1. La2NbVO8 (space group I-4): SevenNet-0 (machine-learned potential) compression modulus 112 GPa
2. L12 AuAg3: PBE compression modulus 102 GPa
3. B3P2As (space group Cm): MACE-MPA-0 (machine-learned potential) compression modulus 161 GPa
4. CSnO4 (space group P2_1): PBE compression modulus 61 GPa
5. SiC7 (space group P-43m): LDA compression modulus 362 GPa
6. CdZnSSe (space group R3m): RPBE compression modulus 51 GPa
7. Na2Li2SSe (space group R3m): PBEsol compression modulus 32 GPa
8. SnMgTe2 (space group R-3m): PET-OMat-S (machine-learned potential) compression modulus 42 GPa
9. InAl3Sb2As2 (space group Amm2), on the lattice of GaAl3Sb2As2: PBEsol compression modulus 72 GPa
10. PtAu (space group P-6m2): SevenNet-l3i5 (machine-learned potential) compression modulus 195 GPa
11. HfMo2C2Si (space group P3m1): MACE-MPA-0 (machine-learned potential) compression modulus 195 GPa
12. Cs2AuCuO2 (space group C2/m): r2SCAN compression modulus 20 GPa